DFT results

the aqueous cleavage of the Sn-O bond of Sn(OH)2F-OSn(OH)3 (a cluster model of SnO2) by acid hydrolysis with H3O⁺, 3 further explicit waters, etchant at 1 mol/L, hydrolysis by r²SCAN-D4/SMD//B3LYP-D4 (remark: this method missed its lab check; the change with temperature is unreliable; the metal has fewer neighbors than in many solids, so may react far more easily than its film; the metal may hold too few waters; ωB97M-V's barriers on metals are below measured ones; forms with a further bridge, which can be much lower, were left out) -> log₁₀(k_TST/s⁻¹) per bond (80 °C, [etchant] = 1 M) 6.2, log₁₀(k_TST/s⁻¹) per bond (160 °C, [etchant] = 1 M) 7.4
SiMe3(NMe2) adsorbed on bare β-Mo2N(001), coverage 0.69 per nm², intact by r²SCAN+rVV10 (remark: the surface is metastable, as it has a lower form) -> net Bader charge of the adsorbate -0.07 e, adsorption-induced work function change -0.88 eV
titanium (#194), H–vacancy complex by DFT (r2SCAN) (remark: not checked against measurements) -> log10 of the vacancy-to-host-atom ratio at which half of the hydrogen is trapped at 100 °C -4.4, log10 of the vacancy-to-host-atom ratio at which half of the hydrogen is trapped at 400 °C -2.7, log10 of the vacancy-to-host-atom ratio at which half of the hydrogen is trapped at 800 °C -1.9
reduced-density amorphous SiO2, reaction Si-O + HF → Si-F + H-O of one molecule with one Si-O bond, one site chosen for a low-lying TS, d(Si–O) = 1.62 Å, ∠Si–O–Si = 129°, 4 O on the attacked Si, 2 Si on the leaving O by r²SCAN+rVV10 (remark: not checked against measurements; the glass is a bond-switching model) -> initial-state energy (molecule next to the bond) referenced to the free gas and the bare glass -0.37 eV